Relaxed structures from a DFT study of an O vacancy near the interface of HfSiO4 on Si(001)

They can include metastable forms and reference structures, such as a clean host or a free molecule. Learned potentials proposed many of the starting structures, and made any amorphous part.

A periodic cell (H4Hf19O87Si123, charge +1, net moment 1 μB), relaxed in r2SCAN:
233
Lattice="10.8885 0 0 0 10.8885 0 -1.2979 0.0441 32.6726" pbc="T T T"
O 9.243 1.44 0.129
O 1.209 3.949 0.053
O 3.593 6.824 0.061
Si 4.825 5.782 0.439
Si 5.632 10.255 0.448
Si 0.25 5.229 0.455
Si 8.1 2.509 0.624
Si 7.436 8.659 0.617
Si 10.348 0.36 0.682
Si 2.283 2.894 0.738
Si 2.553 7.933 0.721
Si 9.327 4.189 1.725
Si 6.483 1.248 1.764
Si 6.456 6.883 1.788
Si 3.845 9.538 1.849
Si 3.846 4.157 1.9
Si 9.194 9.578 1.875
Si 1.044 1.423 2.035
Si 1.107 6.734 2.056
Si 5.195 2.695 3.148
Si 7.893 5.499 3.084
Si 2.471 0.008 3.223
Si 10.563 8.183 3.217
Si 7.862 0.034 3.275
Si 10.583 2.855 3.283
Si 5.13 8.161 3.276
Si 2.51 5.437 3.382
Si 6.569 4.095 4.494
Si 3.812 1.394 4.574
Si 9.232 1.432 4.596
Si 9.198 6.826 4.562
Si 1.088 9.534 4.564
Si 6.507 9.541 4.618
Si 1.084 4.11 4.682
Si 3.83 6.836 4.692
Si 10.622 0.041 5.913
Si 7.885 2.777 5.948
Si 5.225 5.438 5.938
Si 5.153 0.034 5.957
Si 2.45 2.719 5.98
Si 10.583 5.499 5.96
Si 2.433 8.207 5.98
Si 7.872 8.177 5.963
Si 1.083 1.364 7.335
Si 6.528 1.402 7.299
Si 3.831 4.103 7.296
Si 9.245 4.12 7.331
Si 1.065 6.848 7.318
Si 6.539 6.806 7.344
Si 3.798 9.567 7.34
Si 9.262 9.561 7.277
Si 7.896 0.025 8.637
Si 2.454 5.476 8.637
Si 2.442 0.024 8.714
Si -0.279 2.746 8.682
Si 5.182 2.758 8.666
Si 7.899 5.463 8.718
Si -0.278 8.216 8.666
Si 5.163 8.184 8.687
Si 3.836 1.407 10.027
Si 9.226 1.375 10.03
Si 1.113 4.121 10.014
Si 3.784 6.822 10.043
Si 9.272 6.853 10.036
Si 6.558 9.552 10.025
Si 6.519 4.098 10.071
Si 1.075 9.54 10.065
Si -0.305 0.019 11.392
Si 5.203 0.044 11.371
Si 7.862 2.706 11.423
Si 2.499 2.788 11.373
Si -0.241 5.493 11.37
Si 5.15 5.478 11.414
Si 2.433 8.173 11.431
Si 7.911 8.191 11.407
Si 1.114 1.406 12.644
Si 9.263 4.121 12.669
Si 3.851 9.568 12.706
Si 6.5 1.355 12.845
Si 3.822 4.124 12.823
Si 1.079 6.811 12.825
Si 6.53 6.834 12.755
Si 9.247 9.549 12.802
Si 2.464 0.056 13.991
Si -0.213 2.786 13.961
Si 7.874 5.4 14.055
Si 5.213 8.263 14.111
Si 5.146 2.745 14.223
Si 2.466 5.481 14.211
Si -0.301 8.174 14.181
Si 7.867 10.856 14.203
Si 9.343 1.427 15.288
Si 1.188 9.581 15.396
Si 3.674 1.387 15.51
Si 1.051 4.078 15.486
Si 9.113 6.817 15.463
Si 3.913 6.874 15.493
Si 6.59 4.059 15.558
Si 6.543 9.499 15.69
Si -0.093 0.196 16.62
Si -0.576 5.258 16.684
Si 5.637 5.868 16.709
Si 2.825 8.535 16.744
Si 8.298 2.893 16.766
Si 4.921 10.804 16.822
Si 2.025 2.455 16.899
Si 7.332 7.536 16.887
O 9.274 4.13 17.256
O 0.911 1.285 17.428
O 3.875 9.647 17.541
H 10.014 10.305 17.613
O 0.016 6.021 18.008
O 5.377 0.826 18.119
O 8.14 1.965 18.076
H 5.229 5.532 18.097
O 2.176 8.063 18.179
O 2.394 3.006 18.381
O 7.647 7.506 18.513
Hf 0.751 7.266 19.26
O 3.157 0.666 19.608
Si 4.788 1.021 19.6
O -0.404 0.364 19.814
O 9.965 8.415 19.839
Hf 8.789 1.627 19.909
Hf 3.278 9.445 19.922
Hf 1.524 2.085 19.952
O -0.178 3.181 20.119
O 4.146 7.718 20.135
O 5.096 2.452 20.248
O 1.304 9.276 20.188
O 7.452 0.325 20.289
O 4.311 5.036 20.271
O 8.231 3.549 20.45
O 1.923 6.261 20.401
Hf 8.159 7.301 20.396
Si -0.228 9.786 20.501
O 5.165 10.536 20.479
Si 9.632 4.256 20.733
Si 3.511 6.354 20.785
Si 4.226 3.607 21.025
O 2.682 3.157 21.088
O 7.578 8.969 21.271
Si 6.58 10.349 21.467
O 6.994 6.215 21.654
O 1.368 0.923 21.854
O 3.148 9.747 22.039
O 9.315 1.61 22.065
O -0.57 9.826 22.07
O 9.96 4.709 22.254
O 9.289 7.297 22.27
O 3.634 6.533 22.363
O 4.884 3.858 22.521
O 6.892 0.574 22.649
O 5.727 9.235 22.606
Si 2.644 0.291 22.702
O 3.815 1.344 22.903
Si 8.021 1.661 23.105
Si 9.654 6.012 23.196
Hf 7.335 7.977 23.226
Hf -0.191 0.36 23.307
O 7.382 3.124 23.345
Hf 6.521 5.001 23.362
Hf 4.12 8.179 23.351
O 5.735 6.969 23.936
O 8.244 5.9 24.029
O 2.078 7.986 24.01
O 0.043 6.174 24.136
O 1.834 10.892 24.088
Hf 4.51 2.668 24.226
O 8.907 0.989 24.33
O 7.856 9.147 24.636
Si 1.333 6.81 24.866
O -0.246 10.013 24.949
O 5.649 1.304 25.009
O 5.598 4.359 25.157
O 2.422 5.651 25.2
O 3.971 9.21 25.158
O 2.952 3.098 25.345
Hf 1.739 9.422 25.738
Hf 8.861 10.331 25.811
Si 2.492 4.389 26.219
O 0.937 7.669 26.178
Si 5.894 1.092 26.576
Si 4.518 9.258 26.693
O 7.436 0.691 26.905
O -1.065 1.17 26.938
O 1.034 4.295 26.94
O 5.641 8.15 27.055
O 5.057 10.718 27.077
Hf 5.687 4.415 27.242
O 1.188 10.633 27.203
O 5.589 2.487 27.292
O 3.565 4.613 27.44
O 8.965 9.162 27.394
O 3.136 9.094 27.5
O 7.607 4.709 27.734
Si 0.199 0.782 27.817
O 1.125 2.021 28.385
O 5.17 6.144 28.646
Si 5.789 7.648 28.62
Hf 8.395 1.103 28.68
Hf 0.582 4.098 28.792
O 9.552 3.202 28.884
Si 8.464 8.887 28.902
O 3.533 0.849 29.043
Si 8.633 4.598 28.986
O 7.374 7.674 28.991
O -0.937 5.607 29.057
O -0.599 0.306 29.178
O 5.242 3.813 29.524
O 7.829 10.267 29.45
Si 2.308 1.699 29.566
O 1.608 5.719 29.644
O 4.896 8.578 29.569
Hf 3.66 5.051 29.714
Hf 3.342 9.792 29.683
O 7.15 2.076 29.77
O -1.093 8.512 29.814
O 2.401 3.31 29.889
O 1.613 8.78 29.922
O 7.708 4.551 30.326
Si 6.532 3.401 30.425
Hf 0.169 7.023 30.407
O 1.578 0.666 30.592
Hf 0.188 10.104 30.74
O 3.975 5.386 31.592
O 3.85 10.272 31.564
O -0.96 6.105 31.72
H 6.559 8.302 31.918
O 6.096 3.19 31.956
O -1.05 10.804 32.034
O 0.399 8.431 32.056
H 1.69 2.234 32.32

A periodic cell (H4Hf19O87Si123, charge +2), relaxed in r2SCAN:
233
Lattice="10.8885 0 0 0 10.8885 0 -1.2979 0.0441 32.6726" pbc="T T T"
O 9.23 1.426 0.139
O 1.187 3.93 0.054
O 3.587 6.813 0.075
Si 0.247 5.228 0.43
Si 4.822 5.771 0.422
Si 5.625 10.245 0.446
Si 8.093 2.505 0.616
Si 7.426 8.644 0.601
Si 10.339 0.347 0.676
Si 2.266 2.877 0.724
Si 2.546 7.925 0.716
Si 9.322 4.183 1.71
Si 6.473 1.238 1.751
Si 6.445 6.872 1.776
Si 3.838 9.525 1.846
Si 3.833 4.143 1.878
Si 9.178 9.562 1.859
Si 1.029 1.412 2.031
Si 1.096 6.72 2.045
Si 5.175 2.677 3.129
Si 7.876 5.483 3.067
Si 10.544 8.164 3.199
Si 2.452 10.878 3.211
Si 7.843 0.017 3.26
Si 10.563 2.846 3.272
Si 5.117 8.143 3.267
Si 2.494 5.415 3.365
Si 6.549 4.075 4.465
Si 9.179 6.806 4.539
Si 1.065 9.514 4.539
Si 3.793 1.375 4.551
Si 9.211 1.414 4.571
Si 6.491 9.522 4.597
Si 1.069 4.091 4.662
Si 3.812 6.813 4.668
Si 5.128 0.011 5.941
Si 10.595 0.017 5.895
Si 7.856 2.755 5.93
Si 5.204 5.411 5.921
Si 10.557 5.477 5.944
Si 7.849 8.154 5.948
Si 2.429 2.695 5.966
Si 2.406 8.183 5.958
Si 1.056 1.336 7.304
Si 6.501 1.375 7.271
Si 3.809 4.077 7.271
Si 9.219 4.093 7.3
Si 1.041 6.824 7.288
Si 6.516 6.778 7.315
Si 3.77 9.54 7.307
Si 9.237 9.534 7.252
Si 2.427 5.451 8.619
Si 7.864 10.884 8.621
Si -0.31 2.714 8.663
Si 5.151 2.726 8.654
Si 7.869 5.431 8.703
Si -0.309 8.184 8.652
Si 5.131 8.155 8.667
Si 2.408 10.881 8.697
Si 9.195 1.344 10
Si 3.799 1.371 9.998
Si 1.081 4.092 9.974
Si 6.491 4.063 10.043
Si 3.758 6.794 10.015
Si 9.239 6.818 10.007
Si 1.047 9.503 10.037
Si 6.52 9.521 9.991
Si 7.829 2.667 11.414
Si 2.457 2.762 11.356
Si 5.119 5.441 11.401
Si -0.275 5.451 11.354
Si 2.404 8.141 11.422
Si 7.863 8.152 11.385
Si -0.348 10.865 11.375
Si 5.16 10.895 11.358
Si 1.071 1.368 12.598
Si 9.226 4.085 12.644
Si 6.489 6.8 12.733
Si 3.822 9.529 12.692
Si 6.457 1.316 12.816
Si 3.791 4.088 12.792
Si 1.05 6.765 12.789
Si 9.191 9.506 12.763
Si 2.422 0.041 13.976
Si -0.268 2.725 13.96
Si 7.84 5.363 14.057
Si -0.349 8.127 14.135
Si 5.169 8.212 14.122
Si 5.11 2.711 14.212
Si 2.443 5.446 14.196
Si 7.794 10.795 14.188
Si 9.264 1.354 15.253
Si 1.124 9.541 15.3
Si 1.036 4.018 15.421
Si 9.082 6.787 15.432
Si 3.644 1.364 15.485
Si 6.549 4.024 15.544
Si 3.859 6.841 15.497
Si 6.487 9.447 15.694
Si -0.164 0.116 16.568
Si -0.579 5.204 16.638
Si 5.593 5.828 16.714
Si 2.69 8.501 16.727
Si 8.26 2.824 16.779
Si 4.826 10.747 16.845
Si 1.97 2.401 16.898
Si 7.319 7.486 16.92
O 9.252 4.075 17.132
O 0.861 1.22 17.25
O 3.734 9.619 17.451
H 9.991 10.251 17.612
O 0.046 5.907 17.929
O 1.826 7.964 17.958
O 5.318 0.764 18.123
O 8.154 1.95 18.108
H 5.183 5.449 18.087
O 2.31 2.924 18.377
O 7.681 7.468 18.511
Hf 0.636 7.16 19.273
Si 4.791 1.051 19.627
O 3.169 0.678 19.679
O -0.282 0.456 19.843
O 4.072 7.781 19.847
O 9.976 8.507 19.812
Hf 8.868 1.764 19.989
Hf 1.496 2.175 20.091
O -0.155 3.291 20.141
O 5.105 2.51 20.209
O 4.384 5.107 20.241
O 1.358 9.259 20.202
Hf 3.315 9.542 20.239
O 7.544 0.402 20.339
O 1.963 6.241 20.317
O 8.301 3.64 20.449
Hf 8.262 7.263 20.412
Si -0.163 9.837 20.485
Si 9.656 4.549 20.65
Si 3.545 6.445 20.64
O 5.229 10.615 20.55
Si 4.283 3.689 21.021
O 2.734 3.26 21.113
O 7.644 8.993 21.3
Si 6.683 10.383 21.478
O 7.05 6.246 21.681
O 1.415 1.013 21.958
O 9.353 1.634 22.124
O -0.485 9.88 22.063
O 3.697 6.785 22.192
O 3.174 9.836 22.22
O 9.953 4.728 22.282
O 9.335 7.356 22.328
O 4.945 3.939 22.512
O 5.753 9.226 22.612
O 6.945 0.56 22.71
Si 2.677 0.408 22.843
O 3.873 1.434 22.936
Si 8.055 1.666 23.155
Si 9.712 6.031 23.212
Hf 7.399 7.998 23.225
Hf -0.168 0.384 23.347
O 7.365 3.105 23.406
Hf 6.616 5.031 23.364
Hf 4.219 8.186 23.457
O 5.782 6.959 23.965
O 8.299 5.941 24.063
O 2.148 8.011 24.073
O 1.856 0.116 24.21
Hf 4.624 2.733 24.245
O 0.101 6.201 24.16
O 8.943 1.001 24.382
O 7.863 9.167 24.662
Si 1.38 6.831 24.902
O 5.667 1.301 25.045
O -0.214 10 24.97
O 5.665 4.411 25.183
O 2.485 5.677 25.22
O 3.998 9.298 25.223
O 3.046 3.131 25.35
Hf 1.764 9.441 25.779
Hf 8.889 10.324 25.83
Si 2.548 4.404 26.223
O 0.983 7.677 26.225
Si 5.928 1.117 26.608
Si 4.553 9.317 26.749
O 7.466 0.691 26.923
O 1.082 4.295 26.931
O -1.039 1.178 26.96
O 5.674 8.203 27.099
Hf 5.734 4.456 27.244
O 5.081 10.77 27.163
O 5.664 2.528 27.312
O 1.191 10.599 27.285
O 8.982 9.162 27.421
O 3.602 4.627 27.465
O 3.175 9.116 27.561
Si 0.214 0.787 27.847
O 7.644 4.754 27.755
O 1.149 2.028 28.396
Hf 8.41 1.119 28.691
O 5.191 6.171 28.658
Si 5.808 7.676 28.655
Hf 0.612 4.109 28.778
O 9.58 3.229 28.891
Si 8.475 8.903 28.924
Si 8.663 4.623 29.004
O 7.389 7.691 29.04
O 3.556 0.864 29.081
O -0.905 5.633 29.067
O -0.594 0.339 29.214
O 5.269 3.836 29.539
O 7.845 10.285 29.473
Si 2.323 1.712 29.584
O 1.634 5.733 29.637
O 4.91 8.59 29.62
Hf 3.683 5.062 29.695
Hf 3.346 9.796 29.676
O 7.181 2.091 29.803
O -1.077 8.529 29.832
O 2.414 3.325 29.903
O 1.617 8.775 29.942
O 7.74 4.567 30.348
Si 6.557 3.422 30.433
Hf 0.19 7.032 30.385
O 1.587 0.674 30.606
Hf 0.2 10.11 30.741
O 3.988 5.39 31.591
O 3.838 10.277 31.58
O -0.944 6.112 31.716
H 6.553 8.281 31.908
O 6.102 3.21 31.965
O 0.398 8.436 32.069
O -1.041 10.794 32.051
H 1.671 2.206 32.315

A periodic cell (H4Hf19O87Si123, charge +1, net moment 1 μB), relaxed in r2SCAN:
233
Lattice="10.8885 0 0 0 10.8885 0 -1.2979 0.0441 32.6726" pbc="T T T"
O 3.579 6.805 0.045
O 9.238 1.43 0.12
O 1.192 3.935 0.052
Si 0.245 5.225 0.448
Si 4.819 5.77 0.43
Si 5.632 10.25 0.46
Si 8.097 2.502 0.613
Si 7.429 8.65 0.62
Si 10.346 0.353 0.673
Si 2.269 2.882 0.734
Si 2.556 7.92 0.729
Si 9.315 4.187 1.714
Si 6.476 1.248 1.759
Si 6.44 6.877 1.786
Si 3.833 4.149 1.89
Si 3.839 9.532 1.851
Si 9.187 9.573 1.868
Si 1.031 1.417 2.035
Si 1.096 6.727 2.054
Si 5.179 2.689 3.14
Si 7.875 5.491 3.076
Si 10.549 8.176 3.211
Si 2.454 10.887 3.22
Si 7.85 0.029 3.267
Si 10.566 2.852 3.275
Si 5.116 8.153 3.277
Si 2.495 5.428 3.375
Si 6.546 4.094 4.485
Si 3.791 1.39 4.565
Si 9.21 1.433 4.588
Si 9.175 6.823 4.553
Si 1.065 9.531 4.559
Si 6.489 9.541 4.61
Si 1.062 4.108 4.674
Si 3.806 6.832 4.687
Si 5.129 0.031 5.948
Si 10.595 0.04 5.903
Si 7.859 2.776 5.938
Si 5.2 5.434 5.93
Si 2.425 2.715 5.97
Si 10.557 5.496 5.95
Si 2.405 8.203 5.974
Si 7.847 8.174 5.954
Si 1.051 1.364 7.324
Si 6.497 1.405 7.286
Si 3.8 4.104 7.286
Si 9.214 4.122 7.32
Si 1.031 6.849 7.31
Si 6.507 6.808 7.333
Si 3.766 9.568 7.329
Si 9.229 9.564 7.267
Si 7.858 0.028 8.624
Si 2.42 5.476 8.624
Si 2.405 0.024 8.702
Si -0.315 2.745 8.669
Si 5.149 2.759 8.654
Si 7.865 5.464 8.706
Si -0.316 8.219 8.655
Si 5.126 8.184 8.675
Si 3.794 1.412 10.011
Si 9.187 1.377 10.016
Si 1.072 4.125 9.997
Si 3.743 6.827 10.032
Si 9.223 6.865 10.023
Si 6.509 9.563 10.01
Si 6.479 4.104 10.057
Si 1.035 9.542 10.053
Si -0.281 5.506 11.344
Si -0.35 0.018 11.377
Si 5.144 0.044 11.361
Si 7.819 2.709 11.405
Si 2.458 2.793 11.355
Si 5.107 5.482 11.402
Si 2.39 8.176 11.421
Si 7.852 8.204 11.391
Si 1.076 1.404 12.619
Si 9.22 4.138 12.633
Si 6.462 6.861 12.745
Si 3.793 9.573 12.712
Si 6.443 1.361 12.818
Si 3.771 4.135 12.809
Si 1.033 6.816 12.811
Si 9.191 9.553 12.785
Si -0.24 2.809 13.908
Si 2.397 0.056 13.999
Si 7.833 5.435 14.005
Si 5.133 8.265 14.135
Si 5.086 2.745 14.199
Si 2.422 5.495 14.205
Si -0.364 8.168 14.16
Si 7.796 10.859 14.176
Si 9.274 1.472 15.193
Si 1.088 9.581 15.393
Si 3.624 1.387 15.507
Si 1.012 4.081 15.457
Si 6.514 4.13 15.477
Si 9.068 6.809 15.452
Si 3.807 6.9 15.546
Si 6.485 9.504 15.688
Si -0.2 0.242 16.552
Si 8.226 2.979 16.617
Si -0.587 5.265 16.672
Si 5.577 5.897 16.701
Si 2.672 8.554 16.817
Si 4.851 10.791 16.825
Si 1.969 2.46 16.884
Si 7.296 7.543 16.874
O 9.259 4.117 17.238
O 0.821 1.311 17.338
O 3.788 9.65 17.548
H 9.858 10.457 17.594
O 7.917 1.998 17.875
O 0.096 6.039 17.934
O 5.316 0.81 18.116
H 5.223 5.496 18.085
O 1.982 8.235 18.284
O 2.336 2.957 18.388
O 7.647 7.499 18.485
Hf 0.559 7.207 19.39
Hf 8.791 1.563 19.533
Si 4.787 1 19.62
O 3.159 0.623 19.663
O -0.287 0.437 19.807
O 9.899 8.619 19.791
Hf 3.163 9.405 19.886
Hf 1.565 2.062 20.015
O 4.132 7.733 20.073
O 7.613 0.255 20.179
O 5.091 2.454 20.226
O -0.154 3.052 20.303
O 4.315 5.045 20.262
Hf 8.245 7.291 20.344
O 1.926 6.281 20.397
O 1.263 9.219 20.438
Si -0.24 9.871 20.547
O 5.26 10.571 20.492
O 8.255 3.209 20.568
Si 3.513 6.374 20.756
Si 4.259 3.621 21.027
O 2.72 3.16 21.13
O 7.646 8.978 21.285
Si 9.609 3.418 21.41
Si 6.685 10.358 21.419
O 7.074 6.206 21.656
O 1.428 0.924 21.945
O 3.227 9.762 22.061
O -0.69 10.043 22.092
O 9.873 4.726 22.267
O 3.7 6.581 22.328
O 9.351 7.355 22.303
O 9.558 2.049 22.395
O 7.093 0.658 22.515
O 4.945 3.875 22.511
O 5.814 9.318 22.636
Si 2.73 0.286 22.75
O 3.892 1.348 22.947
Si 8.061 1.729 23.229
Si 9.669 6.046 23.204
Hf 7.407 8.025 23.197
Hf 4.177 8.228 23.319
Hf -0.076 0.377 23.432
Hf 6.53 5.103 23.355
O 7.39 3.165 23.457
O 5.786 7.008 23.906
O 2.135 7.975 24.016
O 8.27 5.951 24.054
O 0.099 6.153 24.102
O 1.928 10.865 24.148
Hf 4.629 2.688 24.229
O 8.94 0.924 24.357
O 7.896 9.131 24.673
Si 1.39 6.778 24.843
O 5.807 1.308 24.965
O -0.175 9.975 24.99
O 5.618 4.416 25.172
O 2.468 5.605 25.164
O 4.032 9.173 25.167
O 3.045 3.069 25.342
Hf 1.817 9.366 25.779
Hf 8.915 10.267 25.853
Si 2.552 4.359 26.201
O 1.005 7.611 26.18
Si 5.973 1.089 26.544
Si 4.589 9.259 26.695
O 7.492 0.645 26.923
O -1.009 1.132 26.94
O 1.089 4.255 26.917
O 5.077 10.749 27.022
O 5.727 8.182 27.09
O 5.66 2.49 27.245
Hf 5.73 4.426 27.238
O 1.225 10.567 27.249
O 3.605 4.605 27.437
O 9.008 9.1 27.427
O 3.208 9.075 27.508
O 7.651 4.715 27.735
Si 0.247 0.744 27.832
O 1.17 1.993 28.378
O 5.196 6.151 28.644
Si 5.83 7.649 28.648
Hf 8.44 1.089 28.692
Hf 0.625 4.08 28.77
O 9.591 3.186 28.871
Si 8.5 8.861 28.938
O 3.581 0.832 29.049
Si 8.675 4.586 28.985
O 7.408 7.653 29.048
O -0.892 5.59 29.056
O -0.563 0.293 29.194
O 5.282 3.808 29.503
O 7.87 10.252 29.461
Si 2.35 1.681 29.564
O 1.645 5.7 29.628
O 4.932 8.576 29.595
Hf 3.691 5.041 29.702
Hf 3.37 9.779 29.697
O 7.179 2.06 29.763
O -1.053 8.498 29.842
O 2.438 3.294 29.879
O 1.645 8.757 29.936
O 7.75 4.529 30.325
Si 6.563 3.389 30.414
Hf 0.213 7.006 30.416
O 1.618 0.647 30.588
Hf 0.22 10.092 30.759
O 3.986 5.378 31.585
O 3.861 10.262 31.574
O -0.94 6.1 31.715
O 6.104 3.18 31.938
H 6.546 8.295 31.919
O -1.034 10.807 32.031
O 0.408 8.429 32.067
H 1.67 2.222 32.312

A periodic cell (H4Hf19O87Si123, charge +2), relaxed in r2SCAN:
233
Lattice="10.8885 0 0 0 10.8885 0 -1.2979 0.0441 32.6726" pbc="T T T"
O 1.198 3.951 0.05
O 3.578 6.817 0.041
O 9.235 1.446 0.115
Si 4.815 5.782 0.441
Si 0.242 5.231 0.459
Si 5.635 10.264 0.475
Si 8.091 2.512 0.615
Si 7.432 8.665 0.624
Si 10.342 0.37 0.676
Si 2.272 2.896 0.734
Si 2.555 7.929 0.736
Si 9.312 4.197 1.717
Si 6.479 1.261 1.769
Si 6.444 6.891 1.788
Si 3.833 4.16 1.898
Si 3.84 9.544 1.856
Si 9.191 9.588 1.872
Si 1.034 1.431 2.034
Si 1.097 6.736 2.06
Si 5.184 2.705 3.148
Si 7.881 5.507 3.08
Si 2.458 0.016 3.223
Si 10.555 8.192 3.216
Si 7.858 0.043 3.273
Si 10.571 2.866 3.277
Si 5.123 8.167 3.28
Si 2.5 5.442 3.383
Si 6.555 4.109 4.489
Si 3.797 1.405 4.571
Si 9.22 1.447 4.592
Si 9.184 6.838 4.558
Si 1.074 9.546 4.562
Si 6.497 9.555 4.615
Si 1.068 4.121 4.68
Si 3.816 6.846 4.69
Si 10.608 0.057 5.907
Si 7.87 2.792 5.94
Si 5.212 5.451 5.933
Si 5.14 0.047 5.953
Si 2.434 2.732 5.976
Si 10.567 5.513 5.957
Si 2.418 8.22 5.975
Si 7.858 8.191 5.959
Si 1.063 1.38 7.33
Si 6.512 1.422 7.29
Si 3.814 4.121 7.289
Si 9.225 4.136 7.325
Si 6.52 6.823 7.338
Si 1.048 6.867 7.313
Si 3.78 9.583 7.334
Si 9.244 9.582 7.27
Si 7.877 0.048 8.627
Si 2.437 5.496 8.629
Si 2.421 0.041 8.707
Si -0.301 2.762 8.675
Si 5.167 2.779 8.656
Si 7.878 5.481 8.71
Si -0.295 8.242 8.657
Si 5.142 8.201 8.68
Si 3.815 1.431 10.009
Si 9.204 1.394 10.027
Si 1.088 4.145 9.998
Si 3.761 6.844 10.039
Si 9.25 6.879 10.017
Si 6.533 9.579 10.009
Si 6.495 4.122 10.066
Si 1.052 9.565 10.063
Si 2.475 2.811 11.349
Si -0.262 5.526 11.349
Si -0.328 0.042 11.396
Si 5.172 0.067 11.355
Si 7.841 2.732 11.416
Si 5.124 5.5 11.413
Si 2.407 8.195 11.427
Si 7.888 8.22 11.381
Si 1.098 1.441 12.634
Si 9.244 4.161 12.647
Si 6.51 6.876 12.733
Si 3.82 9.598 12.697
Si 6.467 1.379 12.823
Si 3.775 4.148 12.81
Si 1.048 6.836 12.821
Si 9.218 9.559 12.794
Si -0.211 2.853 13.938
Si 2.428 0.08 13.99
Si 7.863 5.455 14.026
Si 5.188 8.295 14.093
Si 5.095 2.761 14.192
Si 2.426 5.508 14.213
Si -0.338 8.182 14.188
Si 7.832 10.876 14.174
Si 9.324 1.473 15.196
Si 1.139 9.606 15.395
Si 3.636 1.409 15.51
Si 1.011 4.132 15.528
Si 6.524 4.132 15.469
Si 9.091 6.825 15.5
Si 3.879 6.912 15.472
Si 6.509 9.529 15.676
Si -0.144 0.258 16.574
Si 8.205 2.937 16.598
Si 5.599 5.906 16.69
Si 2.783 8.558 16.73
Si -0.646 5.252 16.777
Si 4.878 10.815 16.813
Si 1.991 2.484 16.9
Si 7.292 7.572 16.875
O 9.207 4.074 17.269
O 0.851 1.329 17.42
O 3.828 9.661 17.558
H 9.895 10.429 17.569
O 7.882 1.931 17.838
O 5.346 0.819 18.117
H 5.201 5.531 18.072
O -0.14 5.962 18.183
O 2.141 8.047 18.167
O 2.383 3.006 18.395
O 7.606 7.549 18.511
Hf 0.775 7.242 19.289
Hf 8.732 1.503 19.505
O 3.17 0.65 19.636
Si 4.797 1.02 19.604
O -0.453 0.289 19.789
O 9.979 8.372 19.873
Hf 3.276 9.436 19.91
Hf 1.598 2.074 19.982
O 4.175 7.727 20.128
O 7.495 0.259 20.18
O 5.117 2.448 20.247
O 1.309 9.253 20.244
O -0.172 2.963 20.269
O 4.356 5.032 20.277
O 1.972 6.262 20.428
Hf 8.122 7.339 20.381
O 8.24 3.173 20.532
Si -0.238 9.76 20.529
O 5.195 10.554 20.494
Si 3.565 6.355 20.791
Si 4.273 3.608 21.04
O 2.726 3.162 21.123
O 7.599 8.985 21.26
Si 9.595 3.35 21.373
Si 6.622 10.373 21.442
O 6.988 6.237 21.638
O 1.407 0.897 21.902
O 3.196 9.741 22.046
O -0.618 9.903 22.091
O 9.861 4.703 22.171
O 9.314 7.274 22.208
O 9.54 2 22.371
O 3.733 6.532 22.366
O 7.064 0.652 22.533
O 4.937 3.845 22.534
O 5.795 9.31 22.635
Si 2.699 0.277 22.732
O 3.867 1.33 22.937
Si 9.652 5.996 23.149
Si 8.051 1.719 23.234
Hf 7.384 8.005 23.228
Hf 4.154 8.21 23.338
Hf -0.097 0.321 23.409
O 7.421 3.176 23.444
Hf 6.488 5.069 23.398
O 5.783 7.014 23.947
O 8.259 5.931 24.009
O 0.085 6.137 24.032
O 2.123 7.953 23.991
O 1.898 10.846 24.124
O 8.933 0.901 24.345
Hf 4.573 2.665 24.256
O 7.907 9.128 24.658
Si 1.364 6.758 24.811
O 5.789 1.306 24.96
O -0.195 9.957 24.983
O 2.431 5.581 25.142
O 5.592 4.397 25.161
O 4.014 9.16 25.161
O 2.996 3.051 25.359
Hf 1.796 9.346 25.785
Hf 8.91 10.269 25.876
O 0.963 7.591 26.141
Si 2.515 4.357 26.21
Si 5.953 1.08 26.544
Si 4.564 9.245 26.698
O 7.473 0.645 26.922
O -1.028 1.12 26.935
O 1.055 4.266 26.926
O 5.055 10.736 27.007
O 5.704 8.168 27.084
O 5.619 2.483 27.23
O 1.201 10.566 27.225
Hf 5.701 4.418 27.275
O 3.581 4.615 27.427
O 8.99 9.086 27.426
O 3.173 9.06 27.489
O 7.627 4.706 27.738
Si 0.233 0.743 27.83
O 1.158 1.993 28.369
Si 5.813 7.647 28.65
Hf 8.424 1.089 28.702
O 5.173 6.151 28.652
Hf 0.603 4.08 28.784
O 9.569 3.178 28.873
Si 8.486 8.853 28.945
O 3.569 0.832 29.035
Si 8.657 4.581 28.989
O 7.391 7.649 29.044
O -0.91 5.582 29.061
O -0.574 0.29 29.189
O 5.266 3.811 29.487
O 7.856 10.248 29.457
Si 2.341 1.682 29.556
O 1.627 5.7 29.636
O 4.916 8.588 29.581
Hf 3.664 5.047 29.722
Hf 3.36 9.793 29.727
O 7.149 2.058 29.752
O -1.065 8.497 29.844
O 2.425 3.294 29.874
O 1.639 8.763 29.942
O 7.729 4.524 30.325
Si 6.54 3.387 30.415
Hf 0.202 7.012 30.436
O 1.615 0.644 30.579
Hf 0.209 10.095 30.766
O 3.977 5.379 31.593
O 3.862 10.277 31.584
O -0.955 6.107 31.722
O 6.083 3.179 31.936
H 6.544 8.316 31.919
O -1.044 10.824 32.026
O 0.399 8.436 32.073
H 1.675 2.238 32.309
